{"compound": "orthorhombic Rb₃TaSe₂Po₂", "space_group": "Fmm2", "system": "(110) facet, 17.0 Å thick", "method": "HSE", "computed minimum direct energy gap [eV]": 2.234}
{"compound": "trigonal ScAgSe₂", "space_group": "P3̄m1", "method": "MVS", "computed minimum direct energy gap [eV]": 1.673}
{"compound": "tetragonal RbAgC₂", "space_group": "P4/mmm", "system": "(110) facet, 9.5 Å thick", "method": "HISS", "computed minimum direct energy gap [eV]": 3.961}
{"compound": "Sn2Se3", "space_group": "R-3c", "system": "(0001) surface, 6.5 Å film", "method": "HSE", "computed minimum direct energy gap [eV]": 1.268}
{"compound": "monoclinic CsRbHOCl", "space_group": "Cm", "method": "HSEsol", "computed minimum direct energy gap [eV]": 4.691}
{"compound": "tetragonal ordered PbSe₀.₇₅Te₀.₂₅", "space_group": "P4/mmm", "method": "HSE", "computed minimum direct energy gap [eV]": 0.528}
{"compound": "triclinic BaSn₂Te₃", "space_group": "P1̄", "system": "(010) facet, 7.0 Å thick", "method": "HSE12s", "computed minimum direct energy gap [eV]": 0.746}
{"compound": "rhombohedral PbSnPo₂", "space_group": "R3̄m", "system": "(112̄0) facet, 9.2 Å thick", "method": "GGA-PBEsol", "computed minimum direct energy gap [eV]": 0.414}
{"compound": "orthorhombic ordered In₀.₅Ga₀.₅As", "space_group": "Pmc2₁", "method": "HSE", "computed minimum direct energy gap [eV]": 0.663, "observed": "In0.5Ga0.5As (alloy, F-43m): band gap = 0.81 eV"}
{"compound": "monoclinic MgZn₂Te₃", "space_group": "Cc", "method": "HSE", "computed minimum direct energy gap [eV]": 2.472}
{"compound": "monoclinic Sn₄PtS₈Se₂", "space_group": "Cm", "system": "two-dimensional crystal, number of layers: 1", "method": "optB88-vdW", "computed minimum direct energy gap [eV]": 1.154}
{"compound": "monoclinic CsHgBrI₂", "space_group": "P2₁/m", "system": "(001) facet, 8.2 Å thick", "method": "GW (G0W0 from PBEsol)", "computed minimum direct energy gap [eV]": 4.748}
{"compound": "CdI2-type HfS₂", "system": "two-dimensional crystal, 3-layer", "method": "PBE0@PBE", "computed minimum direct energy gap [eV]": 3.663}
{"compound": "MgZn2P2", "space_group": "P-3m1", "system": "(11-20) surface, 7.8 Å film", "method": "HSE", "computed minimum direct energy gap [eV]": 1.625}
{"compound": "BaCaS2", "space_group": "P63/mmc", "system": "(11-20) surface, 4.2 Å film", "method": "DFT-LDA", "computed minimum direct energy gap [eV]": 2.798}
{"compound": "tetragonal CaFAt", "space_group": "P4/nmm", "system": "two-dimensional crystal, number of layers: 1", "method": "HSE06+D3", "computed minimum direct energy gap [eV]": 4.511}